DFT results

MgY2GeO6 [No. 123] | PBE0@PBE | computed Eg (direct): 5.647 eV